DFT results

Compound & Space group & System & Functional & Result & observed \\
\hline
LiAcSbH & P3m1 & - & r2SCAN & density 6.97 g/cm³; energy above competing phases -79 meV/atom; cohesive energy 3.57 eV/atom & - \\
La2Th2TlSb3 & P4/mmm & - & r2SCAN+rVV10 & density 8.17 g/cm³; cohesive energy 5.05 eV/atom; states at Fermi level 0.365 per eV per atom & - \\
SbSeCl & P21/m & - & r2SCAN+D4 & density 4.26 g/cm³ & - \\
LiMgB & F-43m & - & PBEsol & density 1.59 g/cm³; states at Fermi level 0.61 per eV per atom & - \\
LaBiO2Cl2 & P4mm & - & r2SCAN & density 6.49 g/cm³; energy above competing phases 12 meV/atom; cohesive energy 4.87 eV/atom & - \\
Zr2NS & P63/mmc & - & r2SCAN & density 6.33 g/cm³; energy above competing phases 75 meV/atom; cohesive energy 6.60 eV/atom; states at Fermi level 0.38 per eV per atom & - \\
BaPb3Bi4 & P4/mmm & - & r2SCAN+rVV10 & density 10.26 g/cm³; energy above competing phases 88 meV/atom; cohesive energy 2.93 eV/atom; states at Fermi level 0.58 per eV per atom & - \\
rock-salt ThC & Fm-3m & - & r2SCAN+rVV10 & density 10.60 g/cm³; energy above competing phases -5 meV/atom; cohesive energy 7.46 eV/atom; states at Fermi level 0.41 per eV per atom & density = 10.67 g/cm³ (NaCl type, x-ray), cohesive energy = 1435 kJ/mol (heats of formation) \\
TiO(SO4) & Cmcm & - & r2SCAN+D4 & density 2.75 g/cm³ & TiO(SO4) (phase not stated): density = 2.96 g/cm³ \\
Ti2Ir2ZnSn2 & I-42d & - & r2SCAN & density 10.69 g/cm³; energy above competing phases 0 meV/atom; cohesive energy 5.14 eV/atom & - \\
BPO3F2 & Cc & - & r2SCAN & density 2.66 g/cm³; energy above competing phases -10 meV/atom; cohesive energy 5.47 eV/atom & - \\
Na2AuBi & Cmcm & - & r2SCAN+rVV10 & density 7.19 g/cm³; energy above competing phases -20 meV/atom; cohesive energy 2.57 eV/atom & - \\
Na2PbSnF6 & R3 & - & r2SCAN & density 5.09 g/cm³; energy above competing phases 36 meV/atom; cohesive energy 4.01 eV/atom & - \\
RhSn2 & Fm-3m & - & r2SCAN & density 8.84 g/cm³; cohesive energy 4.39 eV/atom; states at Fermi level 0.375 per eV per atom & RhSn2 (CoGe2 type): density = 9.39 g/cm³ (low-temperature form) \\
LaB2C2 & P4/mbm & - & r2SCAN & density 5.28 g/cm³; energy above competing phases -88 meV/atom; cohesive energy 6.82 eV/atom; states at Fermi level 0.17 per eV per atom & - \\
CsAu & Cmcm & - & r2SCAN+rVV10 & density 7.17 g/cm³; cohesive energy 2.62 eV/atom & CsAu (CsCl type, Pm-3m): density = 7.065 g/cm³ \\
Mg2Hg2In & I4mm & treated as non-magnetic & r2SCAN & density 8.52 g/cm³; states at Fermi level 0.369 per eV per atom & - \\
CrO2F2 & P-421m & - & r2SCAN+rVV10 & density 2.92 g/cm³; energy above competing phases 101 meV/atom; cohesive energy 4.28 eV/atom & - \\
Nb3In & Pm-3n & - & r2SCAN & density 8.75 g/cm³; cohesive energy 5.48 eV/atom; states at Fermi level 1.616 per eV per atom & - \\
Fr2Pb2O3 & I213 & - & r2SCAN+rVV10 & density 7.90 g/cm³; energy above competing phases -45 meV/atom & - \\
thortveitite-type Mg2P2O7 & - & - & r2SCAN & density 3.15 g/cm³; cohesive energy 5.50 eV/atom & Mg2P2O7 (monoclinic, P21/c): density = 3.06 g/cm³ \\
SrAg2Se2 & P-3m1 & - & r2SCAN+rVV10 & density 6.29 g/cm³; energy above competing phases 12 meV/atom; cohesive energy 3.75 eV/atom & - \\
LiGaPo2 & P-4m2 & - & r2SCAN+rVV10 & density 6.42 g/cm³; cohesive energy 2.84 eV/atom & - \\
SrGa7P & I4mm & - & PBEsol & density 5.76 g/cm³; states at Fermi level 0.37 per eV per atom & - \\
Cs4AgSnBi2 & Pma2 & - & r2SCAN+rVV10 & density 5.52 g/cm³; energy above competing phases 46 meV/atom; cohesive energy 2.28 eV/atom; states at Fermi level 0.05 per eV per atom & - \\
YMgHgIn & F-43m & - & PBEsol & density 7.75 g/cm³; states at Fermi level 0.30 per eV per atom & - \\
PdPtSn2Se2 & P21 & - & r2SCAN+rVV10 & density 9.28 g/cm³; energy above competing phases -9 meV/atom; cohesive energy 4.42 eV/atom & - \\
LiAlF4 & C2/c & - & r2SCAN+rVV10 & density 2.66 g/cm³; cohesive energy 5.15 eV/atom & - \\
Ba2Mg3Cd & R-3m & - & r2SCAN & density 3.87 g/cm³; energy above competing phases 29 meV/atom; cohesive energy 1.86 eV/atom; states at Fermi level 1.19 per eV per atom & - \\
Ti3BC2 & R-3m & - & r2SCAN & density 4.68 g/cm³; energy above competing phases 52 meV/atom; cohesive energy 6.87 eV/atom; states at Fermi level 0.36 per eV per atom & - \\
Cu5Te2Br & P212121 & - & r2SCAN & density 7.03 g/cm³; cohesive energy 3.25 eV/atom & - \\
ScTi4CN4 & R-3m & - & r2SCAN & density 5.09 g/cm³; energy above competing phases 11 meV/atom; cohesive energy 6.76 eV/atom; states at Fermi level 0.35 per eV per atom & - \\